* distorted bare cubic TaN(100) surface, reaction Hf(NMe2)4 → C8H23HfN4* + H* (by C-H scission, on the surface's metal atoms; Hf(NMe2)4 = tetrakis(dimethylamido)hafnium) at a full inhibitor layer of (dimethylamino)trimethylsilane (bound by SiMe3(NMe2) → SiC5H14N* + ½ H2; 1.9 per nm²), less one molecule per cell,, 1.54 nm² cell: rev-vdW-DF2//r2SCAN+rVV10 (remark: not checked against measurements; its electronic state is in doubt; the ideal slab's distortion is peculiar to this cell) TS energy relative to separated reactants 0.14 eV, ETS − EIS, with the adsorbed state as initial state (IS) 1.21 eV, transition-state energy difference between the inhibited and uninhibited surfaces (inhibited − uninhibited, each at its best site) 2.98 eV
* amorphous SiO2 film surface with an areal OH density of 4.1/nm², reaction O-H* + Ru(EtCp)2 → O-Ru(EtCp)* + EtCpH (Ru(EtCp)2 = bis(ethylcyclopentadienyl)ruthenium) at a full inhibitor layer of (dimethylamino)dimethyl(octyl)silane (bound by SiMe2(nOct)(NMe2) + H* → SiC10H23* + C2H7N; 2.8 per nm²), less one molecule per cell,, 1.45 nm² cell: rev-vdW-DF2//r2SCAN+rVV10 (remark: not checked against measurements; an unconfirmed saddle; one patch of a glass that a learned potential made; the reference layer relaxed to a lower form; the slab has a lower form) TS energy relative to separated reactants 1.26 eV, ETS − EIS, with the adsorbed state as initial state (IS) 2.08 eV
* amorphous HfO2 with 6.7 F per nm², reaction F* + HfCl4 → Cl* + HfFCl3 at a full inhibitor layer of aniline (bound by aniline → aniline*; 3.3 per nm²), less one molecule per cell,, 1.19 nm² cell: HSE06-D3(BJ)//r2SCAN+rVV10 (remark: not checked against measurements; one patch of a glass that a learned potential made; the slab has a lower form) TS energy relative to separated reactants -1.63 eV, ETS − EIS, with the adsorbed state as initial state (IS) 0.02 eV, transition-state energy difference between the inhibited and uninhibited surfaces (inhibited − uninhibited, each at its best site) -0.33 eV, ΔE_rxn (separated reactants → adsorbed products) -2.56 eV, reaction energy to the fully separated products, referenced to the separated reactants -0.17 eV
* Cu (111), bare, reaction [C6H5O]* + HfCl4 → Cl* + [C6H5O]HfCl3 at a full inhibitor layer of phenol (bound by phenol → C6H5O* + ½ H2; 4.7 per nm²), 1.48 nm² cell: optB88-vdW//r2SCAN+rVV10 (remark: not checked against measurements; a lower path may exist; from a constrained structure, not a true saddle; the top may be a constrained point on the way into the layer) TS energy relative to separated reactants 0.48 eV
* amorphous Al2O3 film surface with an areal OH density of 7.2/nm², reaction MoCl5 → MoCl4* + Cl* at a full inhibitor layer of (dimethylamino)dimethyl(3,3,3-trifluoropropyl)silane (bound by SiMe2(C2H4CF3)(NMe2) + H* → SiC5H10F3* + C2H7N; 1.8 per nm²), 1.11 nm² cell: r2SCAN+rVV10 (remark: not checked against measurements; an unconfirmed saddle; one patch of a glass that a learned potential made; other bonds change too; the slab has a lower form) TS energy relative to separated reactants -0.02 eV, ETS − EIS, with the adsorbed state as initial state (IS) 0.83 eV, transition-state energy difference between the inhibited and uninhibited surfaces (inhibited − uninhibited, each at its best site) 1.74 eV
* W (110), bare, reaction [C5H14NSi]* + Al(iBu)3 → iBu* + [C5H14NSi]Al(iBu)2* (Al(iBu)3 = triisobutylaluminium) at a full inhibitor layer of (dimethylamino)trimethylsilane (bound by SiMe3(NMe2) → SiC5H14N* + ½ H2; 2.0 per nm²), 1.48 nm² cell: rev-vdW-DF2//r2SCAN+rVV10 (remark: not checked against measurements) TS energy relative to separated reactants 2.05 eV, ETS − EIS, with the adsorbed state as initial state (IS) 2.78 eV, ΔE_rxn (separated reactants → adsorbed products) 0.76 eV
* bare Ru(0001), reaction Hf(NMe2)4 → C8H23HfN4* + H* (by C-H scission; Hf(NMe2)4 = tetrakis(dimethylamido)hafnium) at a full inhibitor layer of (diethylamino)trimethylsilane (bound by SiMe3(NEt2) → SiC7H18N* + ½ H2; 1.9 per nm²), less one molecule per cell,, 1.57 nm² cell: r2SCAN+rVV10 (remark: not checked against measurements; an unconfirmed saddle) TS energy relative to separated reactants -2.95 eV, ETS − EIS, with the adsorbed state as initial state (IS) 0.43 eV, transition-state energy difference between the inhibited and uninhibited surfaces (inhibited − uninhibited, each at its best site) 0.62 eV
* bare TiN(100), reaction Ru(acac)2(CO)2 → C12H13O6Ru* + H* (by C-H scission, with the H going to the surface's N; Ru(acac)2(CO)2 = bis(acetylacetonato)dicarbonylruthenium), 1.78 nm² cell: optB88-vdW//r2SCAN+rVV10 (remark: r2SCAN+rVV10 missed its lab check on barriers) TS energy relative to separated reactants -1.89 eV
* a-Si3N4 with 4.3 NH2/nm² and 4.3 NH/nm², reaction N-H* + MoO2Cl2 → N-MoO2Cl* + HCl at a full inhibitor layer of octylphosphonic acid (bound by OctPO3H2 + NH2* → PC8H18O3* + NH3; 4.3 per nm²), 1.16 nm² cell: optB88-vdW//r2SCAN+rVV10 (remark: not checked against measurements; from a constrained structure, not a true saddle; its edge-sharing tetrahedra may be unusually reactive; one patch of a glass that a learned potential made; other bonds change too; the slab has a lower form; the true top may be higher) TS energy relative to separated reactants 1.46 eV, ETS − EIS, with the adsorbed state as initial state (IS) 1.94 eV